DFT results

Na3Cr2TiS6 (C2/m) / HSE06 / theoretical smallest direct gap 2.07 eV
MnFeGe (Pnma) / r2SCAN / saturation magnetization 1.61 T / P(EF) 9 %
Sr₂MgPt₃Si₄ (strontium magnesium platinum silicide) (P4̄m2, #115) / r2SCAN / interband ε2 at 0.5 eV 57 / interband ε2 at 0.75 eV 42 / interband ε2 at 1 eV 21 / interband ε2 at 1.25 eV 20 / interband ε2 at 1.5 eV 19 / interband ε2 at 2 eV 10
Na3PtRh3O8 (R-3m) / r2SCAN shifted to the HSE06 gap / refractive index n (λ → ∞) 2.30 / ε∞ 5.27 / n(589 nm) 2.40 / Δn (long-wavelength limit) 0.377 / birefringence at a wavelength of 589 nm 0.440 / V-number 15